First-principles data

With DFT (r2SCAN), we obtain for IrAuSe4 [P2/m] a volume per atom of 22.1 Å³ per atom. Calculations on CsC2N2I3 [Pmmn] with r2SCAN+rVV10 yield a volume per atom of 30.3 Å³ per atom. With DFT (r2SCAN), we obtain for PdMgCeSi2 [I-4m2] a volume per atom of 18.7 Å³ per atom. Calculations on U3HfZr2N6 [C2/m] with DFT (r2SCAN) yield a volume per atom of 13.3 Å³ per atom. With DFT (r2SCAN), we obtain for Al6Ru5Mg [Immm] a volume per atom of 13.7 Å³ per atom. With r2SCAN+U+rVV10, we obtain for Fe2CoKCl8 [P1] a volume per atom of 25.5 Å³ per atom. With r2SCAN+rVV10, we obtain for TeSO4 [C2/c] a volume per atom of 18.7 Å³ per atom. With DFT (r2SCAN), we obtain for IrCrSrP2 [I-4m2] a volume per atom of 18.6 Å³ per atom. Calculations on SnSc3S6 [R-3] with DFT (r2SCAN) yield a volume per atom of 22.4 Å³ per atom. Calculations on Fr8Br4Cl3 [C2/m] with r2SCAN+rVV10 yield a volume per atom of 50.8 Å³ per atom. Calculations on Na8I3Br4 [C2/m] with r2SCAN+rVV10 yield a volume per atom of 30.6 Å³ per atom. With DFT (r2SCAN), we obtain for ScPt5As [P4/mmm] a volume per atom of 16.2 Å³ per atom. Calculations on Ag5BaSe4 [Immm] with r2SCAN+rVV10 yield a volume per atom of 24.2 Å³ per atom. With DFT (r2SCAN), we obtain for Al3AuNi2 [P4/mmm] a volume per atom of 13.2 Å³ per atom. Calculations on YAsP4 [P21/m] with DFT (r2SCAN) yield a volume per atom of 21.1 Å³ per atom. Calculations on Sr(AsF6)2 [Pm-3m] with DFT (r2SCAN) yield a volume per atom of 15.9 Å³ per atom.